{"compound": "clean (-111)-oriented monoclinic HfO2 surface", "system": "surface Hf atom (bonded to 5 O, and to F of the adsorbate; 1.0 Å below the adsorbate-free surface's top heavy atom) beside reacted NF3 (split into NO (with O from the slab, with no bond to the surface) and 3 × F (on Hf)), surface coverage 0.76 nm⁻²", "method": "HSE06 ΔSCF on r²SCAN+rVV10 geometries", "remark": "its lab check passed, but had no case like this; other products may be lower; less sure for a transition metal in a compound", "XPS chemical shift of Hf 4f7/2 from the substrate component [eV]": 0.58}